compound & symmetry & theory & result \\
\hline
C15H10ClNOS2 & P-1 & r2SCAN+rVV10 shifted to the HSE06 gap & refractive index n (λ → ∞) 1.92; electronic part of the relative permittivity (εel) 3.68; refractive index at a wavelength of 589 nm 2.00; double refraction at long wavelengths 0.385; 589 nm birefringence 0.459; Abbe's number 13 \\
CeO₆Sr₂U & P2₁/c & r2SCAN+U shifted to the HSE06 gap & refractive index n (λ → ∞) 1.92; electronic part of the relative permittivity (εel) 3.69; refractive index at a wavelength of 589 nm 1.95; double refraction at long wavelengths 0.019; 589 nm birefringence 0.020; Abbe's number 39 \\
Cl₅NaTl₄ & C2/m & r2SCAN+rVV10 shifted to the HSE06 gap & refractive index n (λ → ∞) 2.04; electronic part of the relative permittivity (εel) 4.16; refractive index at a wavelength of 589 nm 2.12; double refraction at long wavelengths 0.030; 589 nm birefringence 0.030; Abbe's number 17 \\
Ca₄F₃Mg₄O₁₇P₄ & C2 & r2SCAN shifted to the HSE06 gap & refractive index n (λ → ∞) 1.61; electronic part of the relative permittivity (εel) 2.60; refractive index at a wavelength of 589 nm 1.63; double refraction at long wavelengths 0.022; 589 nm birefringence 0.031; Abbe's number 46 \\
SnTe2 & I-42d & r2SCAN+rVV10 shifted to the HSE06 gap & refractive index n (λ → ∞) 3.21; electronic part of the relative permittivity (εel) 10.3; refractive index at a wavelength of 589 nm 4.07; double refraction at long wavelengths 0.021; 589 nm birefringence 1.379; E_onset (direct absorption, α = 1/μm) 1.65 eV \\
Ca₃F₂Pb & Cmcm & r2SCAN shifted to the HSE06 gap & refractive index n (λ → ∞) 3.31; electronic part of the relative permittivity (εel) 10.9; refractive index at a wavelength of 589 nm 3.26; double refraction at long wavelengths 0.597; 589 nm birefringence 1.586; E_onset (direct absorption, α = 1/μm) 1.32 eV \\
BaClSe & Immm & r2SCAN+rVV10 shifted to the HSE06 gap & refractive index n (λ → ∞) 1.97; electronic part of the relative permittivity (εel) 3.90; refractive index at a wavelength of 589 nm 2.04; double refraction at long wavelengths 0.204; 589 nm birefringence 0.249; E_onset (direct absorption, α = 1/μm) 4.43 eV \\
AcLiO₅Te & C2/c & r2SCAN shifted to the HSE06 gap & refractive index n (λ → ∞) 1.87; electronic part of the relative permittivity (εel) 3.48; refractive index at a wavelength of 589 nm 1.89; double refraction at long wavelengths 0.055; 589 nm birefringence 0.057; Abbe's number 46 \\
C₁₀H₁₀F₂S₂ & P-1 & r2SCAN+rVV10 shifted to the HSE06 gap & refractive index n (λ → ∞) 1.79; electronic part of the relative permittivity (εel) 3.19; refractive index at a wavelength of 589 nm 1.82; double refraction at long wavelengths 0.196; 589 nm birefringence 0.213; Abbe's number 28 \\
Fr2TlCuF6 & Fm-3m & r2SCAN shifted to the HSE06 gap & refractive index n (λ → ∞) 2.03; electronic part of the relative permittivity (εel) 4.11; refractive index at a wavelength of 589 nm 2.79; E_onset (direct absorption, α = 1/μm) 2.04 eV; calculated absorption onset relative to the band gap 0.01 eV; E_onset (direct absorption, α = 10/μm) 2.21 eV \\
NpO₄Tl & C2/c & r2SCAN shifted to the HSE06 gap with spin–orbit coupling & refractive index n (λ → ∞) 2.23; electronic part of the relative permittivity (εel) 4.99; refractive index at a wavelength of 589 nm 2.36; double refraction at long wavelengths 0.204; 589 nm birefringence 0.226; Abbe's number 9.1 \\
NiRhIO6 & P-31c & r2SCAN shifted to the HSE06 gap & refractive index n (λ → ∞) 2.35; electronic part of the relative permittivity (εel) 5.51; refractive index at a wavelength of 589 nm 2.47; double refraction at long wavelengths 0.266; 589 nm birefringence 0.324; Abbe's number 12 \\
AmCl₆Cs₂ & I4/mmm & r2SCAN+rVV10 shifted to the HSE06 gap & refractive index n (λ → ∞) 1.87; electronic part of the relative permittivity (εel) 3.49; refractive index at a wavelength of 589 nm 1.61; double refraction at long wavelengths 0.007; 589 nm birefringence 0.169; E_onset (direct absorption, α = 1/μm) 1.86 eV \\
Br₈CsNbTl₂ & P2/m & r2SCAN+rVV10 shifted to the HSE06 gap & refractive index n (λ → ∞) 2.45; electronic part of the relative permittivity (εel) 6.00; refractive index at a wavelength of 589 nm 2.10; double refraction at long wavelengths 0.416; 589 nm birefringence 0.702; E_onset (direct absorption, α = 1/μm) 1.19 eV \\
BiCl₆RbSr & P-31c & r2SCAN+rVV10 shifted to the HSE06 gap & refractive index n (λ → ∞) 1.75; electronic part of the relative permittivity (εel) 3.07; refractive index at a wavelength of 589 nm 1.79; double refraction at long wavelengths 0.022; 589 nm birefringence 0.024; Abbe's number 25 \\
CsAuPo & Pmma & r2SCAN shifted to the HSE06 gap with spin–orbit coupling & refractive index n (λ → ∞) 2.78; electronic part of the relative permittivity (εel) 7.73; refractive index at a wavelength of 589 nm 3.60; double refraction at long wavelengths 0.950; 589 nm birefringence 2.130; E_onset (direct absorption, α = 1/μm) 1.34 eV \\
CuErS₂ & Pnma & r2SCAN shifted to the HSE06 gap & refractive index n (λ → ∞) 2.58; electronic part of the relative permittivity (εel) 6.65; refractive index at a wavelength of 589 nm 2.78; double refraction at long wavelengths 0.119; 589 nm birefringence 0.177; E_onset (direct absorption, α = 1/μm) 2.97 eV \\
Cl₈MnPuTl₂ & P2/m & r2SCAN+U+rVV10 shifted to the HSE06 gap & refractive index n (λ → ∞) 2.06; electronic part of the relative permittivity (εel) 4.25; refractive index at a wavelength of 589 nm 1.92; double refraction at long wavelengths 0.377; 589 nm birefringence 0.259; E_onset (direct absorption, α = 1/μm) 1.25 eV \\
BaLi₂O₇Pa₂ & I4/mmm & r2SCAN shifted to the HSE06 gap & refractive index n (λ → ∞) 1.93; electronic part of the relative permittivity (εel) 3.71; refractive index at a wavelength of 589 nm 1.96; double refraction at long wavelengths 0.047; 589 nm birefringence 0.049; Abbe's number 38 \\
Ca₂LuO₆W & C2/m & r2SCAN+U shifted to the HSE06 gap & refractive index n (λ → ∞) 2.14; electronic part of the relative permittivity (εel) 4.56; refractive index at a wavelength of 589 nm 2.22; double refraction at long wavelengths 0.045; 589 nm birefringence 0.057; E_onset (direct absorption, α = 1/μm) 2.87 eV \\
Ba2UO3N & Immm & r2SCAN shifted to the HSE06 gap & refractive index n (λ → ∞) 2.09; electronic part of the relative permittivity (εel) 4.36; refractive index at a wavelength of 589 nm 2.14; double refraction at long wavelengths 0.196; 589 nm birefringence 0.221; Abbe's number 29 \\
monoclinic Cu₂S₃Si & Cc & r2SCAN shifted to the HSE06 gap & refractive index n (λ → ∞) 2.71; electronic part of the relative permittivity (εel) 7.33; refractive index at a wavelength of 589 nm 3.04; double refraction at long wavelengths 0.100; 589 nm birefringence 0.172; E_onset (direct absorption, α = 1/μm) 1.86 eV \\
GaPSSe₃ & P1 & r2SCAN+rVV10 shifted to the HSE06 gap & refractive index n (λ → ∞) 2.55; electronic part of the relative permittivity (εel) 6.49; refractive index at a wavelength of 589 nm 2.72; double refraction at long wavelengths 0.092; 589 nm birefringence 0.095; E_onset (direct absorption, α = 1/μm) 3.17 eV \\
TlLuBeS3 & Cmcm & r2SCAN shifted to the HSE06 gap & refractive index n (λ → ∞) 2.40; electronic part of the relative permittivity (εel) 5.77; refractive index at a wavelength of 589 nm 2.53; double refraction at long wavelengths 0.053; 589 nm birefringence 0.065; Abbe's number 15 \\